Computed values

[r²SCAN] Ba2Mg3F10 (space group C2/m): highest LO frequency of the IR-active modes = 570 cm-1
[r2SCAN and HSE06] Ba2CaCu2ZnO6 (space group P4/mmm): highest LO frequency of the IR-active modes = 816 cm-1